DFT results

hydroxylated rutile SnO2(110) (4.7 terminal and 4.7 bridging OH per nm²), reaction Ru(tmm)(CO)3 → Ru(tmm)(CO)2* + CO (Ru(tmm)(CO)3 = tricarbonyl(trimethylenemethane)ruthenium) at a full inhibitor layer of (dimethylamino)trimethylsilane (bound by SiMe3(NMe2) + H* → SiC3H9* + C2H7N; 2.3 per nm²), 1.29 nm² cell, gas at 10 Pa by transition-state theory on optB88-vdW//r2SCAN+rVV10 (remark: not checked against measurements; from a constrained structure, not a true saddle; sensitive to the slab's thickness; with estimated vibrations) -> log10 of the rate constant of the reaction from the adsorbed state in s⁻¹ (250 °C) -26.9
amorphous MoO3 with an OH density of 4.1 nm⁻², as a model of native Mo oxide, reaction Ru(tmm)(CO)3 → Ru(tmm)(CO)2* + CO (Ru(tmm)(CO)3 = tricarbonyl(trimethylenemethane)ruthenium) at a full inhibitor layer of acetic acid (bound by AcOH + OH* → C2H3O2* + H2O; 4.1 per nm²), less one molecule per cell,, 1.46 nm² cell, gas at 10 Pa by transition-state theory on rev-vdW-DF2//r2SCAN+rVV10 (remark: not checked against measurements; a structure isn't fully relaxed; from a constrained structure, not a true saddle; one patch of a glass that a learned potential made; the reference layer relaxed to a lower form; with estimated vibrations) -> log10 of the rate constant of the reaction from the adsorbed state in s⁻¹ (250 °C) -2.6